At the AM05 level, the (100) surface of Ag2Al [P4/nmm] (10.0 Å film) (remark: doubtful) shows a D(E) averaged from about 0.2 eV below to about 0.2 eV above E_F of 0.358 states/eV per atom. At the DFT (PBEsol) level, the (100) surface of Ti2VPd8 [C2/m] (13.1 Å film) shows a D(E) averaged from about 0.2 eV below to about 0.2 eV above E_F of 0.765 states/eV per atom. According to DFT (PBEsol), TiTaMo4 [Cmmm] has a D(E) averaged from about 0.2 eV below to about 0.2 eV above E_F of 0.574 states/eV per atom, a Voigt–Reuss–Hill shear modulus of 109.9 GPa, an E_VRH of 285.6 GPa, a Poisson's ratio (Hill) of 0.299, a speed of sound (longitudinal, polycrystalline) of 5.952 km s⁻¹ and a transverse elastic wave velocity in the polycrystal of 3.185 km s⁻¹. At the DFT (r2SCAN) level, Pt2ZnGa2 [P4/mbm] shows a D(E) averaged from about 0.2 eV below to about 0.2 eV above E_F of 0.183 states/eV per atom. According to optB86b-vdW, the (110) surface of NbNiSn [F-43m] (6.3 Å film) has a D(E) averaged from about 0.2 eV below to about 0.2 eV above E_F of 0.638 states/eV per atom. According to HISS, a (100)-oriented surface of ZrIrP [Pnma] (16.2 Å thick film) has a D(E) averaged from about 0.2 eV below to about 0.2 eV above E_F of 0.125 states/eV per atom. According to DFT (r2SCAN), Co3Ga2 [P4/mmm] (remark: doubtful) has a D(E) averaged from about 0.2 eV below to about 0.2 eV above E_F of 0.529 states/eV per atom, a spin polarization near E_F of -33.34 %, a Voigt–Reuss–Hill shear modulus of 86.53 GPa, an E_VRH of 223.8 GPa, an elastic constant C11 of 237.1 GPa and an elastic constant C12 of 150.6 GPa. At the hybrid DFT (HSE06) level, a (001)-oriented surface of PoSe3 [Im-3m] (8.8 Å thick film) shows a D(E) averaged from about 0.2 eV below to about 0.2 eV above E_F of 0.528 states/eV per atom. According to HSE12s, a (11-20)-oriented surface of Mg3Y4Bi [R-3m] (8.0 Å thick film) has a D(E) averaged from about 0.2 eV below to about 0.2 eV above E_F of 0.833 states/eV per atom. At the DFT (r2SCAN) level, a 2D slab of 2H-TaS2 (N = 2 layers) (remark: doubtful: the average over energy may be far from the value at the Fermi level itself, and can even change the other way) shows a D(E) averaged from about 0.2 eV below to about 0.2 eV above E_F of 0.758 states/eV per atom. At the vdW-DF level, ScMnPt2 [I4/mmm] shows a D(E) averaged from about 0.2 eV below to about 0.2 eV above E_F of 0.528 states/eV per atom, an avg. Fermi velocity v_F of 4.271 10⁵ m/s, a spin polarization near E_F of -48.28 % and a maximum local spin moment of 3.953 μ_B. At the DFT (r2SCAN) level, the (001) surface of RhGa4 [P-421c] (13.0 Å film) shows a D(E) averaged from about 0.2 eV below to about 0.2 eV above E_F of 0.271 states/eV per atom. At the DFT (PBEsol) level, a (100)-oriented surface of YCo2Si2 [I4/mmm] (7.7 Å thick film) shows a D(E) averaged from about 0.2 eV below to about 0.2 eV above E_F of 0.805 states/eV per atom. At the hybrid DFT (HSE06) level, the (101) surface of RuNi4Al5 [P4/mmm] (11.4 Å film) shows a D(E) averaged from about 0.2 eV below to about 0.2 eV above E_F of 0.333 states/eV per atom. According to r2SCAN+SOC, a (10-10)-oriented surface of Y2ZrN3 [P-3m1] (11.6 Å thick film) has a D(E) averaged from about 0.2 eV below to about 0.2 eV above E_F of 0.246 states/eV per atom. According to DFT (LDA), a (100)-oriented surface of Ni7GaAs2 [I4/mmm] (3.6 Å thick film) (remark: doubtful: the cells may differ in a second way, such as a distortion that only some of them made, so their differences needn't come from the stated change) has a D(E) averaged from about 0.2 eV below to about 0.2 eV above E_F of 1.018 states/eV per atom. At the DFT (r2SCAN) level, a (110)-oriented surface of Ir5InAl4 [P4/mmm] (8.4 Å thick film) shows a D(E) averaged from about 0.2 eV below to about 0.2 eV above E_F of 0.414 states/eV per atom. At the PBEsol+D3 level, a (110)-oriented surface of MgAu2Bi [P4/mmm] (12.1 Å thick film) (remark: doubtful) shows a D(E) averaged from about 0.2 eV below to about 0.2 eV above E_F of 0.335 states/eV per atom. According to DFT (PBEsol), a (101)-oriented surface of La2Y4Sn3O2 [I4/mmm] (13.7 Å thick film) has a D(E) averaged from about 0.2 eV below to about 0.2 eV above E_F of 0.689 states/eV per atom. According to DFT (r2SCAN), the (001) surface of LaNiCu2 [P-1] (6.0 Å film) has a D(E) averaged from about 0.2 eV below to about 0.2 eV above E_F of 0.791 states/eV per atom. At the r2SCAN+SOC level, Ca5Ag [P4/mmm] shows a D(E) averaged from about 0.2 eV below to about 0.2 eV above E_F of 1.021 states/eV per atom. At the TM level, the (100) surface of Sc5SbSe5 [C2/m] (17.3 Å film) shows a D(E) averaged from about 0.2 eV below to about 0.2 eV above E_F of 0.452 states/eV per atom. At the r2SCAN+SOC level, a (101)-oriented surface of Mo4BSi [P4/mcc] (3.7 Å thick film) shows a D(E) averaged from about 0.2 eV below to about 0.2 eV above E_F of 0.554 states/eV per atom. According to DFT (PBEsol), the (11-20) surface of HfTaCN [P3m1] (4.6 Å film) has a D(E) averaged from about 0.2 eV below to about 0.2 eV above E_F of 0.716 states/eV per atom. At the DFT (r2SCAN) level, a (11-20)-oriented surface of LaFe [R-3m] (5.9 Å thick film) shows a D(E) averaged from about 0.2 eV below to about 0.2 eV above E_F of 0.904 states/eV per atom, a spin polarization near E_F of -19.93 % and a maximum local spin moment of 2.683 μ_B. According to DFT (PBEsol), the (10-10) surface of Sc3Pt4In [R-3m] (4.0 Å film) has a D(E) averaged from about 0.2 eV below to about 0.2 eV above E_F of 0.611 states/eV per atom. According to rev-vdW-DF2, a sheet of SnReS4 [Pmma] (1 layer) has a D(E) averaged from about 0.2 eV below to about 0.2 eV above E_F of 0.421 states/eV per atom. At the DFT (PBEsol) level, a (100) thin film of VW (~8 Å thick) shows a D(E) averaged from about 0.2 eV below to about 0.2 eV above E_F of 1.207 states/eV per atom, a spin polarization near E_F of 17.04 % and a maximum local spin moment of 1.111 μ_B. According to hybrid DFT (HSE06), a (100)-oriented surface of Nb5Mo4 [I4/mmm] (14.4 Å thick film) has a D(E) averaged from about 0.2 eV below to about 0.2 eV above E_F of 0.668 states/eV per atom. According to DFT (PBEsol), ScZr4N5 [I4/m] has a D(E) averaged from about 0.2 eV below to about 0.2 eV above E_F of 0.277 states/eV per atom, a Voigt–Reuss–Hill shear modulus of 168.2 GPa, an E_VRH of 415.2 GPa, an elastic constant C11 of 522.4 GPa, an elastic constant C12 of 136.8 GPa and an elastic constant C13 of 115.9 GPa. At the r2SCAN+SOC level, the (10-10) surface of Ca2Pd6Ge3 [P-62m] (6.3 Å film) shows a D(E) averaged from about 0.2 eV below to about 0.2 eV above E_F of 0.447 states/eV per atom. According to DFT (LDA), the (10-10) surface of CoIn6Bi2 [P-62m] (6.9 Å film) (remark: doubtful) has a D(E) averaged from about 0.2 eV below to about 0.2 eV above E_F of 0.661 states/eV per atom.